Computed values

Q: What does DFT-PBEsol give for As$_{S}$ (site 4 of 4) in a sheet of ordered W$_{0.2}$Mo$_{0.8}$S$_{0.8}$Se$_{1.2}$ (12.5% As) (remark: doubtful)?
A: The work function Φ is 5.63 eV.